With DFT (r2SCAN), we obtain for an In atom (bonded to 6 O; to 5 O without the defect; 3.00 Å from the defect) at interstitial H (charge -1; as a hydroxyl; nearest metals In at 2.5 Å, In at 2.5 Å, In at 2.8 Å, Zn at 2.8 Å and In at 3.0 Å) in amorphous InGaZnO4 generated with a cooling rate of 270 K/ps (remark: not checked against measurements; a learned potential made the glass; metals trap two of the electrons, and in HSE06 such forms are almost never as stable as charge +1; without the cell's charged background, about 0.2 eV higher per unit of positive charge; with the core hole its sign may differ) a ΔEB(In 1s, initial state) with respect to the pristine-film In average of -0.52 eV and an initial-state contribution to the In 1s binding energy shift, referenced to the same atom with no defect present of -0.11 eV.